Simulation summary

Crystal & Case & Theory & Remark & ΔE_seg for the most stable segregation site, bulk Mo substitutional reference (negative = attractive) [eV] \\
\hline
W at the Mo Σ3 (112) symmetric tilt GB with [1-10] tilt axis (bcc) & 1 solute atom per 0.73 nm² & RPBE & the same calculation in r2SCAN missed its lab check & 0.01 \\